Simulation summary

ordered PbSe₀.₇₅S₀.₂₅ (space group Pm3̄m) was studied in DFT (PBE), where its D_calc equals 7.784 g cm⁻³, its mean NN distance equals 3.082 Å, its unit-cell parameter a equals 6.164 Å, its mean separation ⟨d⟩ between sulfur and its 6 closest neighbors equals 3.082 Å and its mean separation ⟨d⟩ between selenium and its 6 closest neighbors equals 3.082 Å.
Within revPBE, Ti₂HfN₂O(110) (space group I4mm) (4.3 Å thick film) is found to have a work function Φ of 1.71 eV.
Within PET-OMat-S (machine-learned potential), BaSeS (space group Cc) is found to have a ΔEf of -1.39 eV/atom.
Pb₂SnGeSe₄ (space group P4/mmm) was studied in MACE-MPA-0 (machine-learned potential) (remark: doubtful: the cell and its end members may not have kept one structure), where its ΔH_mix relative to SnPb₃Se₄ (Pm3̄m) and SnGe₃Se₄ (Pm3̄m) equals 34.74 meV atom⁻¹.
ordered InAs₀.₅Sb₀.₅ (space group P3m1) was studied in DFT (PBE) (remark: doubtful), where its C13 equals 21.39 GPa, its C33 equals 84.71 GPa and its C44 equals 17.37 GPa.
Within r2SCAN meta-GGA, beta-Lu₂Si₂O₇(110) (5.3 Å thick film) is found to have an electron affinity χ of 2.61 eV.
Within DFT (PBE), AuCu3-type Pd₃La is found to have a unit-cell parameter a of 4.231 Å, a D_calc of 10.05 g cm⁻³, a mean NN distance of 2.991 Å and a minimum nearest-neighbour distance of 2.991 Å. As measured, Pd3La (Pm-3m) has a = 4.233 Å (ordered Cu3Au type).
Within DFT (PBE), a Hf-for-Mo substitution (HfMo) (site 2 of 3) in Mo₃Ti₃C₄Si₂ (space group P3m1) (16.7% Hf doping) is found to have a N(E) within ~0.4 eV of EF of 0.447 states/eV per atom.